Calculated properties

| Crystal | Symmetry | Case | Theory | ΔHf (EF = E_VBM + Eg/2) [eV] |
|---|---|---|---|---|
| CaZn2As2 | P-3m1, #164 | Li substitutional on Zn (LiZn), in the growth that favours it most | r2SCAN with HSE06 band edges | -0.68 |
| Ag2SnSeS2 | Cmc21, #36 | Al substitutional on Sn (AlSn), in the growth that favours it most | r2SCAN+rVV10 with HSE06 band edges | 0.57 |
| CsTaB2O6 | Pmn21, #31 | interstitial H (H_{i}), in the growth that favours it most | r2SCAN with HSE06 band edges | -0.06 |
| SrSnS3 | Pnma | Al on Sn's site, in the growth that favours it most | r2SCAN with HSE06 band edges | 1.02 |